Calculated properties

- dehydrated a-SiO$_{2}$ (1.4 free OH nm⁻², strained and exposed Si), Si3H8 adsorbed, 1.45 nm² cell, gas at 10 Pa: transition-state theory on r2SCAN+rVV10 (remark: not checked against measurements; one patch of a glass that a learned potential made; the slab has a lower form) log10 of the equilibrium fractional coverage by the intact molecule, ignoring reactions (250 °C) -8.4
- TiN(100) (clean surface), (benzene)(1,3-cyclohexadiene)ruthenium adsorbed on a full inhibitor layer of butanethiol (bound by BuSH → C4H9S* + ½ H2; 5.6 per nm²), 1.78 nm² cell, gas at 10 Pa: transition-state theory on rev-vdW-DF2//r2SCAN+rVV10 (remark: not checked against measurements; its electronic state is in doubt; the reference layer relaxed to a lower form; with estimated vibrations) log10 of the equilibrium fractional coverage by the intact molecule, ignoring reactions (250 °C) -10.9
- Cu$_{2}$O(100) with a bridging OH density of 5.6 nm⁻², as a model of the native oxide on Cu, bis(ethylcyclopentadienyl)ruthenium adsorbed on a full inhibitor layer of acetic acid (bound by AcOH + OH* → C2H3O2* + H2O; 5.6 per nm²), 1.43 nm² cell, gas at 10 Pa: transition-state theory on rev-vdW-DF2//r2SCAN+rVV10 (remark: not checked against measurements; with estimated vibrations) log10 of the equilibrium fractional coverage by the intact molecule, ignoring reactions (250 °C) -9.9
- clean copper (111) surface, (cyclopentadienyl)tris(dimethylamido)hafnium adsorbed on a full inhibitor layer of methanethiol (bound by MeSH → CH3S* + ½ H2; 6.1 per nm²), less one molecule per cell,, 1.48 nm² cell, gas at 10 Pa: transition-state theory on r2SCAN+rVV10 (remark: not checked against measurements; with estimated vibrations) log10 of the equilibrium fractional coverage by the intact molecule, ignoring reactions (250 °C) -7.6
- amorphous HfO$_{2}$ with 6.7 OH/nm², trimethoxy(propyl)silane adsorbed, 1.19 nm² cell, gas at 10 Pa: transition-state theory on optB88-vdW//r2SCAN+rVV10 (remark: not checked against measurements; one patch of a glass that a learned potential made) log10 of the equilibrium fractional coverage by the intact molecule, ignoring reactions (250 °C) -2.4
- hydroxylated monoclinic ZrO$_{2}$($\bar{1}$11) with 4.5 bridging OH nm⁻², Mo(C6H6)2 adsorbed, 1.33 nm² cell, gas at 10 Pa: transition-state theory on ωB97M-V//r2SCAN+rVV10 (remark: not checked against measurements; a structure isn't fully relaxed) log10 of the equilibrium fractional coverage by the intact molecule, ignoring reactions (250 °C) -3.8
- amorphous Si$_{3}$N$_{4}$ with 4.3 NH$_{2}$ and 4.3 NH per 100 Å² of surface, MoO2Cl2 adsorbed on a full inhibitor layer of butylamine (bound by BuNH2 → C4H11N*; 1.7 per nm²), less one molecule per cell,, 1.16 nm² cell, gas at 10 Pa: transition-state theory on HSE06-D3(BJ)//r2SCAN+rVV10 (remark: not checked against measurements; one patch of a glass that a learned potential made; the slab has a lower form; with estimated vibrations) log10 of the equilibrium fractional coverage by the intact molecule, ignoring reactions (400 °C) -0.4
- Si(100)-(2×1), with one OH and one H on each dimer, and every OH on the same side of the row, HfCl4 adsorbed, 1.18 nm² cell, gas at 10 Pa: transition-state theory on HSE06-D3(BJ)//r2SCAN+rVV10 (remark: not checked against measurements) log10 of the equilibrium fractional coverage by the intact molecule, ignoring reactions (250 °C) -1.4
- amorphous Al$_{2}$O$_{3}$ with 7.2 OH/nm², (dimethylamino)dimethyl(3,3,3-trifluoropropyl)silane adsorbed, 1.11 nm² cell, gas at 10 Pa: transition-state theory on HSE06-D3(BJ)//r2SCAN+rVV10 (remark: not checked against measurements; one patch of a glass that a learned potential made; the slab has a lower form) log10 of the equilibrium fractional coverage by the intact molecule, ignoring reactions (250 °C) -5.4
- (110) face of molybdenum with a half monolayer of atomic oxygen adsorbed in threefold hollow positions (2×1 periodicity), tetrakis(dimethylamido)hafnium adsorbed, 1.12 nm² cell, gas at 10 Pa: transition-state theory on r2SCAN+rVV10 (remark: not checked against measurements; the adsorbed molecule has a nearly broken bond) log10 of the equilibrium fractional coverage by the intact molecule, ignoring reactions (250 °C) 0.0
- clean tungsten (110) surface, MoO2Cl2 adsorbed on a full inhibitor layer of butanal (bound by butanal → C4H7O* + ½ H2; 4.0 per nm²), 1.48 nm² cell, gas at 10 Pa: transition-state theory on optB88-vdW//r2SCAN+rVV10 (remark: not checked against measurements; with estimated vibrations) log10 of the equilibrium fractional coverage by the intact molecule, ignoring reactions (400 °C) -4.7
- clean ruthenium (0001) surface, tricarbonyl(trimethylenemethane)ruthenium adsorbed on a full inhibitor layer of ethanol (bound by EtOH → C2H5O* + ½ H2; 5.7 per nm²), less one molecule per cell,, 1.57 nm² cell, gas at 10 Pa: transition-state theory on optB88-vdW//r2SCAN+rVV10 (remark: not checked against measurements; it binds more strongly between the inhibitors; with estimated vibrations) log10 of the equilibrium fractional coverage by the intact molecule, ignoring reactions (250 °C) -9.4
- AlN(0001) with θ(NH$_{2}$) = 0.75 and θ(NH$_{3}$) = 0.25 per top-layer Al atom, ethanol adsorbed, 1.00 nm² cell, gas at 10 Pa: transition-state theory on rev-vdW-DF2//r2SCAN+rVV10 (remark: not checked against measurements; the polar slab has an unscreened field) log10 of the equilibrium fractional coverage by the intact molecule, ignoring reactions (250 °C) -8.7
- wz-CoO(0001) with 5.7 bridging OH nm⁻², as a model of the native oxide on cobalt, MoCl5 adsorbed on a full inhibitor layer of acetylacetone (enol) (bound by Hacac + OH* → C5H7O2* + H2O; 2.8 per nm²), 1.40 nm² cell, gas at 10 Pa: transition-state theory on optB88-vdW//r2SCAN+rVV10 (remark: not checked against measurements; a surface atom is drawn up, over an unknown barrier; its electronic state is in doubt; this method nearly closes the oxide's gap; with estimated vibrations) log10 of the equilibrium fractional coverage by the intact molecule, ignoring reactions (400 °C) 0.0
- NiAl(110) (clean surface), MoO2Cl2 adsorbed, 0.92 nm² cell, gas at 10 Pa: transition-state theory on r2SCAN+rVV10 (remark: not checked against measurements; a structure isn't fully relaxed) log10 of the equilibrium fractional coverage by the intact molecule, ignoring reactions (250 °C) 0.0
- amorphous InGaZnO4 with 6.9 OH per nm², MoO2Cl2 adsorbed on a full inhibitor layer of butanethiol (bound by BuSH + OH* → C4H9S* + H2O; 5.2 per nm²), less one molecule per cell,, 1.16 nm² cell, gas at 10 Pa: transition-state theory on optB88-vdW//r2SCAN+rVV10 (remark: not checked against measurements; one patch of a glass that a learned potential made; the slab has a lower form; with estimated vibrations) log10 of the equilibrium fractional coverage by the intact molecule, ignoring reactions (400 °C) -9.0
- amorphous WO3 with 4.1 OH per nm² (a model of tungsten's native oxide), (1,3-cyclohexadiene)(p-cymene)ruthenium adsorbed, 1.46 nm² cell, gas at 10 Pa: transition-state theory on r2SCAN+rVV10 (remark: not checked against measurements; an electron probably moves on adsorption; one patch of a glass that a learned potential made; the adsorbed molecule is an ion) log10 of the equilibrium fractional coverage by the intact molecule, ignoring reactions (250 °C) -3.6
- clean cobalt (0001) surface, TiCl4 adsorbed, 0.84 nm² cell, gas at 10 Pa: transition-state theory on rev-vdW-DF2//r2SCAN+rVV10 (remark: this method missed its lab check on desorption) log10 of the equilibrium fractional coverage by the intact molecule, ignoring reactions (250 °C) 0.0
- clean platinum (111) surface, tetrakis(dimethylamido)hafnium adsorbed on a full inhibitor layer of (dimethylamino)trimethylsilane (bound by SiMe3(NMe2) → SiC5H14N* + ½ H2; 1.8 per nm²), less one molecule per cell,, 1.67 nm² cell, gas at 10 Pa: transition-state theory on r2SCAN+rVV10 (remark: not checked against measurements; with estimated vibrations) log10 of the equilibrium fractional coverage by the intact molecule, ignoring reactions (250 °C) 0.0
- amorphous Ta$_{2}$O$_{5}$ with 4.7 OH/nm², H2O adsorbed on a full inhibitor layer of (dimethylamino)trimethylsilane (bound by SiMe3(NMe2) + H* → SiC3H9* + C2H7N; 3.9 per nm²), 1.27 nm² cell, gas at 10 Pa: transition-state theory on ωB97M-V//r2SCAN+rVV10 (remark: r2SCAN+rVV10 missed its lab check on layers' densities and losses; one patch of a glass that a learned potential made; the slab has a lower form) log10 of the equilibrium fractional coverage by the intact molecule, ignoring reactions (250 °C) -5.5
- amorphous Si$_{2}$N$_{2}$O functionalized with NH$_{2}$ at 1.7/nm², OH at 3.4/nm² and NH at 3.4/nm², aniline adsorbed, 1.18 nm² cell, gas at 10 Pa: transition-state theory on r2SCAN+rVV10 (remark: not checked against measurements; one patch of a glass that a learned potential made; the slab has a lower form) log10 of the equilibrium fractional coverage by the intact molecule, ignoring reactions (250 °C) -5.8